First-principles data

When GaCl2 (#52) (biaxial ε_∥ = +3%, (001) plane) is calculated with PBEsol, the energy relative to the unstrained cell is 2.901 meV/atom and the mean in-plane stress, positive in tension is 0.449 GPa.